3R-WS2 (R3m); GW (G0W0@PBE); calculated band gap 1.43 eV; vs lab value: optical gap = 2.07 eV (3R)